Crystal, Symmetry, Functional, Result
KNaO, "P4/nmm, tetragonal", DFT-r2SCAN, highest phonon frequency 430 cm-1; highest longitudinal phonon frequency at gamma 430 cm-1; mean phonon frequency 204 cm-1; Debye temperature of the mean phonon frequency 392 K; widest phonon gap 0 cm-1; zero point energy 38.0 meV/atom
manganite (manganese oxyhydroxide), -, r2SCAN+U, highest phonon frequency 3017 cm-1; highest longitudinal phonon frequency at gamma 3017 cm-1; mean phonon frequency 697 cm-1; Debye temperature of the mean phonon frequency 1336 K; widest phonon gap 1550 cm-1; zero point energy 129.5 meV/atom
ScGaO₃, "C2/c, monoclinic", DFT-r2SCAN, highest phonon frequency 778 cm-1; highest longitudinal phonon frequency at gamma 775 cm-1; mean phonon frequency 383 cm-1; Debye temperature of the mean phonon frequency 735 K; widest phonon gap 0 cm-1; zero point energy 71.2 meV/atom
AlSnO(BO3), Pnma, DFT-r2SCAN, highest phonon frequency 1378 cm-1; mean phonon frequency 510 cm-1; Debye temperature of the mean phonon frequency 978 K; widest phonon gap 252 cm-1; zero point energy 94.8 meV/atom; isochoric specific heat at 298 K 0.506 J/(g K)
NaLi₂Sb, "Fm3̄m, cubic", DFT-r2SCAN, highest phonon frequency 365 cm-1; highest longitudinal phonon frequency at gamma 310 cm-1; mean phonon frequency 201 cm-1; Debye temperature of the mean phonon frequency 385 K; widest phonon gap 85 cm-1; zero point energy 37.4 meV/atom
InHf₂(PO₄)₃, "R3̄c, rhombohedral", DFT-r2SCAN, highest phonon frequency 1226 cm-1; highest longitudinal phonon frequency at gamma 1226 cm-1; mean phonon frequency 463 cm-1; Debye temperature of the mean phonon frequency 888 K; widest phonon gap 365 cm-1; zero point energy 86.1 meV/atom
C6H10CdCl4N2, P21/c, r2SCAN+rVV10, highest phonon frequency 3203 cm-1; mean phonon frequency 1056 cm-1; Debye temperature of the mean phonon frequency 2026 K; widest phonon gap 1372 cm-1; zero point energy 196.5 meV/atom; isochoric specific heat at 298 K 0.709 J/(g K)
Ba₂ZnBiP, "P2₁/m, monoclinic", r2SCAN+rVV10, highest phonon frequency 368 cm-1; highest longitudinal phonon frequency at gamma 368 cm-1; mean phonon frequency 117 cm-1; Debye temperature of the mean phonon frequency 224 K; widest phonon gap 111 cm-1; zero point energy 21.7 meV/atom